hybrid DFT (HSE06) gives Cu2MgSiSeS3 (space group Cm) an a-axis lattice thermal conductivity at room temperature (BTE, HSE06) of 5.10 W/m·K, a BTE-calculated LTC along the b axis at room temperature using HSE06 of 5.21 W/m·K, a lattice thermal conductivity along the c axis at room temperature (BTE, HSE06) of 4.63 W/m·K, a Λ at κ_cum/κL = 0.5 (HSE06 phonon BTE, 300 K) of 130.6 nm, a direction-averaged LTC in the isotopically pure limit at room temperature (phonon BTE at the HSE06 level) of 4.97 W/m·K and a HSE06 four-phonon scattering fraction for heat-carrying modes at room temperature of 12.9 %.
hybrid DFT (HSE06) gives Ga5P3Te3 (space group Pmm2) (remark: k-mesh untested) an a-axis lattice thermal conductivity at room temperature (BTE, HSE06) of 10.59 W/m·K, a BTE-calculated LTC along the b axis at room temperature using HSE06 of 3.32 W/m·K, a lattice thermal conductivity along the c axis at room temperature (BTE, HSE06) of 3.80 W/m·K, a direction-averaged LTC in the isotopically pure limit at room temperature (phonon BTE at the HSE06 level) of 6.18 W/m·K and a phonon thermal conductivity in the direction of highest conductivity at room temperature from HSE06 Boltzmann transport calculations of 10.59 W/m·K.
hybrid DFT (HSE06) gives wurtsalt ZnZrN2 an a-axis lattice thermal conductivity at room temperature (BTE, HSE06) of 9.47 W/m·K, a BTE-calculated LTC along the b axis at room temperature using HSE06 of 9.47 W/m·K, a lattice thermal conductivity along the c axis at room temperature (BTE, HSE06) of 8.87 W/m·K, a Λ at κ_cum/κL = 0.5 (HSE06 phonon BTE, 300 K) of 23.1 nm, a direction-averaged LTC in the isotopically pure limit at room temperature (phonon BTE at the HSE06 level) of 9.49 W/m·K and a 4ph share of the total scattering rate of heat-carrying phonons at room temperature (HSE06 phonon BTE) of 9.0 %.
hybrid DFT (HSE06) gives Rb2NaMnF6 (space group I4/mmm) (remark: without scattering by spins) an a-axis lattice thermal conductivity at room temperature (BTE, HSE06) of 1.35 W/m·K, a BTE-calculated LTC along the b axis at room temperature using HSE06 of 1.35 W/m·K, a lattice thermal conductivity along the c axis at room temperature (BTE, HSE06) of 1.48 W/m·K, a direction-averaged LTC in the isotopically pure limit at room temperature (phonon BTE at the HSE06 level) of 1.40 W/m·K and a phonon thermal conductivity in the direction of highest conductivity at room temperature from HSE06 Boltzmann transport calculations of 1.48 W/m·K.
hybrid DFT (HSE06) predicts that Ti3GeO8 (space group C222) has an a-axis lattice thermal conductivity at room temperature (BTE, HSE06) of 13.24 W/m·K, a BTE-calculated LTC along the b axis at room temperature using HSE06 of 9.38 W/m·K, a lattice thermal conductivity along the c axis at room temperature (BTE, HSE06) of 13.13 W/m·K, a Λ at κ_cum/κL = 0.5 (HSE06 phonon BTE, 300 K) of 40.7 nm, a direction-averaged LTC in the isotopically pure limit at room temperature (phonon BTE at the HSE06 level) of 11.99 W/m·K and a 4ph share of the total scattering rate of heat-carrying phonons at room temperature (HSE06 phonon BTE) of 6.0 %.
hybrid DFT (HSE06) predicts that InAlN2 (space group Pna21) has an a-axis lattice thermal conductivity at room temperature (BTE, HSE06) of 52.60 W/m·K, a BTE-calculated LTC along the b axis at room temperature using HSE06 of 56.27 W/m·K, a lattice thermal conductivity along the c axis at room temperature (BTE, HSE06) of 55.62 W/m·K, a Λ at κ_cum/κL = 0.5 (HSE06 phonon BTE, 300 K) of 594.1 nm, a direction-averaged LTC in the isotopically pure limit at room temperature (phonon BTE at the HSE06 level) of 55.09 W/m·K and a 4ph share of the total scattering rate of heat-carrying phonons at room temperature (HSE06 phonon BTE) of 2.9 %.
hybrid DFT (HSE06) gives CuV2O6 (space group P-1) (remark: without scattering by spins) an a-axis lattice thermal conductivity at room temperature (BTE, HSE06) of 6.12 W/m·K, a BTE-calculated LTC along the b axis at room temperature using HSE06 of 4.30 W/m·K, a lattice thermal conductivity along the c axis at room temperature (BTE, HSE06) of 3.85 W/m·K, a direction-averaged LTC in the isotopically pure limit at room temperature (phonon BTE at the HSE06 level) of 4.48 W/m·K and a phonon thermal conductivity in the direction of highest conductivity at room temperature from HSE06 Boltzmann transport calculations of 6.51 W/m·K.
hybrid DFT (HSE06) predicts that CuInSnSe4 (space group I-4) has an a-axis lattice thermal conductivity at room temperature (BTE, HSE06) of 3.71 W/m·K, a BTE-calculated LTC along the b axis at room temperature using HSE06 of 3.71 W/m·K, a lattice thermal conductivity along the c axis at room temperature (BTE, HSE06) of 5.87 W/m·K, a Λ at κ_cum/κL = 0.5 (HSE06 phonon BTE, 300 K) of 89.9 nm, a direction-averaged LTC in the isotopically pure limit at room temperature (phonon BTE at the HSE06 level) of 4.50 W/m·K and a 4ph share of the total scattering rate of heat-carrying phonons at room temperature (HSE06 phonon BTE) of 15.8 %.
hybrid DFT (HSE06) predicts that Pr3TbO6 (space group R-3) has an a-axis lattice thermal conductivity at room temperature (BTE, HSE06) of 9.34 W/m·K, a BTE-calculated LTC along the b axis at room temperature using HSE06 of 9.34 W/m·K, a lattice thermal conductivity along the c axis at room temperature (BTE, HSE06) of 8.44 W/m·K, a Λ at κ_cum/κL = 0.5 (HSE06 phonon BTE, 300 K) of 113.5 nm, a direction-averaged LTC in the isotopically pure limit at room temperature (phonon BTE at the HSE06 level) of 9.04 W/m·K and a 4ph share of the total scattering rate of heat-carrying phonons at room temperature (HSE06 phonon BTE) of 2.7 %.
hybrid DFT (HSE06) predicts that Ag2BeSiTe4 (space group I-4) has an a-axis lattice thermal conductivity at room temperature (BTE, HSE06) of 1.95 W/m·K, a BTE-calculated LTC along the b axis at room temperature using HSE06 of 1.95 W/m·K, a lattice thermal conductivity along the c axis at room temperature (BTE, HSE06) of 1.68 W/m·K, a Λ at κ_cum/κL = 0.5 (HSE06 phonon BTE, 300 K) of 75.7 nm, a direction-averaged LTC in the isotopically pure limit at room temperature (phonon BTE at the HSE06 level) of 1.87 W/m·K and a 4ph share of the total scattering rate of heat-carrying phonons at room temperature (HSE06 phonon BTE) of 17.6 %.
hybrid DFT (HSE06) gives Mg2AsN3 (space group Cmc2_1) an a-axis lattice thermal conductivity at room temperature (BTE, HSE06) of 40.41 W/m·K, a BTE-calculated LTC along the b axis at room temperature using HSE06 of 42.15 W/m·K, a lattice thermal conductivity along the c axis at room temperature (BTE, HSE06) of 50.95 W/m·K, a Λ at κ_cum/κL = 0.5 (HSE06 phonon BTE, 300 K) of 144.2 nm, a direction-averaged LTC in the isotopically pure limit at room temperature (phonon BTE at the HSE06 level) of 45.78 W/m·K and a 4ph share of the total scattering rate of heat-carrying phonons at room temperature (HSE06 phonon BTE) of 2.4 %.
hybrid DFT (HSE06) predicts that Sc2(CN2)3 (space group R-3c) has an a-axis lattice thermal conductivity at room temperature (BTE, HSE06) of 4.91 W/m·K, a BTE-calculated LTC along the b axis at room temperature using HSE06 of 4.91 W/m·K, a lattice thermal conductivity along the c axis at room temperature (BTE, HSE06) of 7.27 W/m·K, a Λ at κ_cum/κL = 0.5 (HSE06 phonon BTE, 300 K) of 19.1 nm, a direction-averaged LTC in the isotopically pure limit at room temperature (phonon BTE at the HSE06 level) of 5.70 W/m·K and a 4ph share of the total scattering rate of heat-carrying phonons at room temperature (HSE06 phonon BTE) of 36.9 %.
hybrid DFT (HSE06) gives Mg2ZnBN3 (space group P63/mmc) an a-axis lattice thermal conductivity at room temperature (BTE, HSE06) of 40.26 W/m·K, a BTE-calculated LTC along the b axis at room temperature using HSE06 of 40.26 W/m·K, a lattice thermal conductivity along the c axis at room temperature (BTE, HSE06) of 17.68 W/m·K, a Λ at κ_cum/κL = 0.5 (HSE06 phonon BTE, 300 K) of 47.0 nm, a direction-averaged LTC in the isotopically pure limit at room temperature (phonon BTE at the HSE06 level) of 35.61 W/m·K and a 4ph share of the total scattering rate of heat-carrying phonons at room temperature (HSE06 phonon BTE) of 8.0 %.
hybrid DFT (HSE06) predicts that CaV2O5 (space group Pmmn) (remark: without scattering by spins) has an a-axis lattice thermal conductivity at room temperature (BTE, HSE06) of 6.99 W/m·K, a BTE-calculated LTC along the b axis at room temperature using HSE06 of 5.87 W/m·K, a lattice thermal conductivity along the c axis at room temperature (BTE, HSE06) of 3.59 W/m·K, a direction-averaged LTC in the isotopically pure limit at room temperature (phonon BTE at the HSE06 level) of 5.51 W/m·K and a phonon thermal conductivity in the direction of highest conductivity at room temperature from HSE06 Boltzmann transport calculations of 6.99 W/m·K.
Experimentally, Al2TiO5 (Cmcm) has a thermal conductivity of 2 W/(m K) (orthorhombic, ceramic, 293 K) and a thermal conductivity of 2 W/(m K). hybrid DFT (HSE06) gives β-Al2TiO5 an a-axis lattice thermal conductivity at room temperature (BTE, HSE06) of 10.72 W/m·K, a BTE-calculated LTC along the b axis at room temperature using HSE06 of 12.55 W/m·K, a lattice thermal conductivity along the c axis at room temperature (BTE, HSE06) of 10.86 W/m·K, a Λ at κ_cum/κL = 0.5 (HSE06 phonon BTE, 300 K) of 95.5 nm, a direction-averaged LTC in the isotopically pure limit at room temperature (phonon BTE at the HSE06 level) of 11.40 W/m·K and a 4ph share of the total scattering rate of heat-carrying phonons at room temperature (HSE06 phonon BTE) of 10.1 %.
hybrid DFT (HSE06) predicts that BaSnS2 (space group P2_1/c) has an a-axis lattice thermal conductivity at room temperature (BTE, HSE06) of 1.53 W/m·K, a BTE-calculated LTC along the b axis at room temperature using HSE06 of 0.72 W/m·K, a lattice thermal conductivity along the c axis at room temperature (BTE, HSE06) of 1.54 W/m·K, a Λ at κ_cum/κL = 0.5 (HSE06 phonon BTE, 300 K) of 14.3 nm, a direction-averaged LTC in the isotopically pure limit at room temperature (phonon BTE at the HSE06 level) of 1.25 W/m·K and a 4ph share of the total scattering rate of heat-carrying phonons at room temperature (HSE06 phonon BTE) of 8.7 %.
hybrid DFT (HSE06) predicts that Mg6Ge2Si (space group Immm) has an a-axis lattice thermal conductivity at room temperature (BTE, HSE06) of 6.76 W/m·K, a BTE-calculated LTC along the b axis at room temperature using HSE06 of 6.42 W/m·K, a lattice thermal conductivity along the c axis at room temperature (BTE, HSE06) of 5.67 W/m·K, a Λ at κ_cum/κL = 0.5 (HSE06 phonon BTE, 300 K) of 26.9 nm, a direction-averaged LTC in the isotopically pure limit at room temperature (phonon BTE at the HSE06 level) of 6.55 W/m·K and a 4ph share of the total scattering rate of heat-carrying phonons at room temperature (HSE06 phonon BTE) of 5.3 %.
hybrid DFT (HSE06) gives wurtzite-stannite Cu2MgSiS4 an a-axis lattice thermal conductivity at room temperature (BTE, HSE06) of 4.70 W/m·K, a BTE-calculated LTC along the b axis at room temperature using HSE06 of 3.70 W/m·K, a lattice thermal conductivity along the c axis at room temperature (BTE, HSE06) of 4.47 W/m·K, a Λ at κ_cum/κL = 0.5 (HSE06 phonon BTE, 300 K) of 123.1 nm, a direction-averaged LTC in the isotopically pure limit at room temperature (phonon BTE at the HSE06 level) of 4.31 W/m·K and a 4ph share of the total scattering rate of heat-carrying phonons at room temperature (HSE06 phonon BTE) of 13.2 %.
hybrid DFT (HSE06) predicts that MgZnSnO4 (space group Imma) has an a-axis lattice thermal conductivity at room temperature (BTE, HSE06) of 17.34 W/m·K, a BTE-calculated LTC along the b axis at room temperature using HSE06 of 23.07 W/m·K, a lattice thermal conductivity along the c axis at room temperature (BTE, HSE06) of 16.54 W/m·K, a Λ at κ_cum/κL = 0.5 (HSE06 phonon BTE, 300 K) of 122.7 nm, a direction-averaged LTC in the isotopically pure limit at room temperature (phonon BTE at the HSE06 level) of 19.57 W/m·K and a 4ph share of the total scattering rate of heat-carrying phonons at room temperature (HSE06 phonon BTE) of 3.3 %.
hybrid DFT (HSE06) predicts that zinc-blende MgSe (space group F-43m) has an a-axis lattice thermal conductivity at room temperature (BTE, HSE06) of 25.57 W/m·K, a BTE-calculated LTC along the b axis at room temperature using HSE06 of 25.57 W/m·K, a lattice thermal conductivity along the c axis at room temperature (BTE, HSE06) of 25.57 W/m·K, a Λ at κ_cum/κL = 0.5 (HSE06 phonon BTE, 300 K) of 87.2 nm, a direction-averaged LTC in the isotopically pure limit at room temperature (phonon BTE at the HSE06 level) of 28.14 W/m·K and a 4ph share of the total scattering rate of heat-carrying phonons at room temperature (HSE06 phonon BTE) of 15.5 %.
hybrid DFT (HSE06) gives MgGeP2 (space group I-42d) an a-axis lattice thermal conductivity at room temperature (BTE, HSE06) of 23.21 W/m·K, a BTE-calculated LTC along the b axis at room temperature using HSE06 of 23.21 W/m·K, a lattice thermal conductivity along the c axis at room temperature (BTE, HSE06) of 26.38 W/m·K, a Λ at κ_cum/κL = 0.5 (HSE06 phonon BTE, 300 K) of 208.5 nm, a direction-averaged LTC in the isotopically pure limit at room temperature (phonon BTE at the HSE06 level) of 25.61 W/m·K and a 4ph share of the total scattering rate of heat-carrying phonons at room temperature (HSE06 phonon BTE) of 6.3 %.
hybrid DFT (HSE06) gives HgGa4As4Se (space group R3m) an a-axis lattice thermal conductivity at room temperature (BTE, HSE06) of 7.46 W/m·K, a BTE-calculated LTC along the b axis at room temperature using HSE06 of 7.46 W/m·K, a lattice thermal conductivity along the c axis at room temperature (BTE, HSE06) of 2.31 W/m·K, a Λ at κ_cum/κL = 0.5 (HSE06 phonon BTE, 300 K) of 28.6 nm, a direction-averaged LTC in the isotopically pure limit at room temperature (phonon BTE at the HSE06 level) of 5.83 W/m·K and a 4ph share of the total scattering rate of heat-carrying phonons at room temperature (HSE06 phonon BTE) of 17.4 %.
hybrid DFT (HSE06) predicts that TiNb3O6 (space group R-3) has an a-axis lattice thermal conductivity at room temperature (BTE, HSE06) of 11.98 W/m·K, a BTE-calculated LTC along the b axis at room temperature using HSE06 of 11.98 W/m·K, a lattice thermal conductivity along the c axis at room temperature (BTE, HSE06) of 13.72 W/m·K, a Λ at κ_cum/κL = 0.5 (HSE06 phonon BTE, 300 K) of 108.3 nm, a direction-averaged LTC in the isotopically pure limit at room temperature (phonon BTE at the HSE06 level) of 12.57 W/m·K and a 4ph share of the total scattering rate of heat-carrying phonons at room temperature (HSE06 phonon BTE) of 2.5 %.
hybrid DFT (HSE06) gives monoclinic Sr2ScSbO6 an a-axis lattice thermal conductivity at room temperature (BTE, HSE06) of 3.53 W/m·K, a BTE-calculated LTC along the b axis at room temperature using HSE06 of 3.83 W/m·K, a lattice thermal conductivity along the c axis at room temperature (BTE, HSE06) of 3.52 W/m·K, a Λ at κ_cum/κL = 0.5 (HSE06 phonon BTE, 300 K) of 24.0 nm, a direction-averaged LTC in the isotopically pure limit at room temperature (phonon BTE at the HSE06 level) of 3.64 W/m·K and a 4ph share of the total scattering rate of heat-carrying phonons at room temperature (HSE06 phonon BTE) of 12.2 %.